Calculated properties

Crystal; Symmetry; Method; Result
triclinic GaAlIn2Se4; No. 1; DFT-PBEsol; median optical transition energy E_med 3.192 eV
monoclinic Co2VHfB6; No. 12; DFT-HSE06; density of states N(E) averaged over approximately EF ± 0.4 eV 0.189 states/eV per atom